Computed values

hexagonal elemental ruthenium (Ru) (P6_3/mmc), stretched along [0001] with all other stress components relaxed to a constant 2 GPa hydrostatic tension, stress and strain in excess of their hydrostatic values / DFT-r2SCAN (remark: past the first instability in r2SCAN) / transverse strain along [2-1-10] at 22.5% tensile strain: -3.6 %